Simulation summary

1. Cu6CrO8 in Fm-3m: PBEsol electronic density of states near the Fermi level (within about 0.4 eV) 0.384 states/eV per atom, electron spin polarization in an energy window around E$_{F}$ -2.47 %, maximum site-projected spin moment 2.133 Bohr magnetons
2. Ca$_{2}$PdAl$_{3}$ in P6$_{3}$/mmc, hexagonal: r2SCAN electronic density of states near the Fermi level (within about 0.4 eV) 0.379 states/eV per atom
3. CaLaFe2O6 in Pmn21, Sc substituting for La, 1 in 4: r2SCAN+rVV10 electronic density of states near the Fermi level (within about 0.4 eV) 0.221 states/eV per atom, electron spin polarization in an energy window around E$_{F}$ 6.73 %, net magnetic moment of the simulation cell (spin only) 35.45 Bohr magnetons, maximum site-projected spin moment 3.703 Bohr magnetons
4. Pt2AuCu5 in I4/mmm, Pd substituting for Cu (next to 8 Cu and 4 Pt), 1 in 20: PBEsol electronic density of states near the Fermi level (within about 0.4 eV) 0.479 states/eV per atom